{"formula": "near-interface Al_Ga plus H in an a-Al2O3/a-InGaZnO4 stack", "case": "2.6 Å into the amorphous InGaZnO4 from interface 2", "xc": "r²SCAN", "remark": "one site in one model; shallow levels aren't counted", "stable charge across the gap of amorphous InGaZnO4 [e]": 1}
{"formula": "substitutional C on an O site near the amorphous SiO2/amorphous InGaZnO4 interface", "case": "2.2 Å into the amorphous InGaZnO4 from interface 2", "xc": "r²SCAN", "remark": "one site in one model; shallow levels aren't counted; includes a wider rearrangement of the stack", "stable charge across the gap of amorphous InGaZnO4 [e]": 6}